## Ca3YbS4 in Pmmm
HSE06 results
calculated smallest direct band-gap energy Eg,dir: 1.38 eV
calculated SOC-corrected band gap: 0.81 eV

## Al5 B1 Tc3 in Cmcm, orthorhombic
r2SCAN results
compression modulus: 184 GPa

## Mo1 Sc1 W2 (10-10) surface in P3m1, trigonal
r2SCAN results
γ_surf: 2.54 J/m2

## Ca1 N4 W1 Zn2 in Pbca, orthorhombic
r2SCAN results
elastic shear modulus: 46 GPa
E-modulus: 124 GPa

## Al8 Ge10 Tc9 in I4mm, tetragonal
PBEsol results
compression modulus: 188 GPa

## C4 Cr1 Ti3 in I4/mmm, tetragonal
r2SCAN results
total magnetic moment per atom: 0.00 μB per atom

## S6 Sb1 Si2 Tl1 in C2/c, monoclinic
HSE06 results
calculated band gap: 2.85 eV

## Ir5Be3Si2 in P212121
r2SCAN results
compression modulus: 250 GPa

## Cd1 Li1 Te3 Zn1 (01-13) surface in P-3m1, trigonal
r2SCAN+rVV10 results
remark: perhaps lowered by a distortion
γ_surf: 0.23 J/m2

## NiAs-type magnesium selenide
an optimally tuned hybrid with spin-orbit coupling results
calculated band gap: 3.88 eV
observed: MgSe (zinc blende, F-43m): band gap 4.05 eV (300 K)

## Rb3CuSi4 in Pmmn, Ni on Cu's site
r2SCAN, against HSE06's band edges results
donor depth below Ec: 1.30 eV
dopant acceptor level above the VBM: 0.96 eV
deepest defect level measured from the nearest band edge: 0.66 eV

## Mo1 Na4 O4 Te1 in P-42m, tetragonal
r2SCAN+rVV10 results
E_form: -1.81 eV per atom

## PbGe7Si8S32 in P-4
r2SCANh results
atomic volume: 23.6 Å³/atom

## Nb16 Rb1 Si4 Te16 in P4/m, tetragonal
r2SCAN+rVV10 results
ρ_calc: 5.91 g cm⁻³
formation energy with respect to competing phases: -16 meV atom⁻¹
E_coh: 5.30 eV per atom
N(EF): 0.12 per eV per atom

## Fe4 Si3 Ti1 in Im-3m, cubic
r2SCAN results
atomic volume: 10.7 Å³/atom

## NbCoSn in F-43m, interstitial H
r2SCAN results
net cell magnetic moment change ΔM for one added H atom: 0.00 μ_B